DFT results

PBEsol (partly with r²SCAN force constants) + T-matrix run on 4H-silicon carbide, vanadium on the C site, 4H polytype, V displaced from the quasi-cubic C site into a vacancy-interstitial-like configuration, q = +3 (remark: not checked against measurements; the defect's scattering is probably a little low; a charged defect's resonance can depend on the cell's size; from a small supercell, whose images affect the defect strongly) finished: lowest resonant phonon-scattering frequency, sharp or broad, from the scattering phase shifts = 4.1 THz